Simulation summary

According to HSE06 on r²SCAN+rVV10 geometries, monoclinic (P21/c) HfO2 with Be on 3.12% of the cation sites and compensating vacancies on 1.56% of the O sites (clamped to the polar phase's (111) plane at -2% biaxial strain, in its own lowest orientation, one quasi-random Hf31BeO63 cell) (remark: not checked against measurements; the monoclinic phase is strongly distorted) has a shift of the highest occupied level from its position in the polar Pca2_1 film, using anion alignment of -0.07 eV and a ΔEC relative to the polar Pca21 film (aligned at the anions) of 0.45 eV.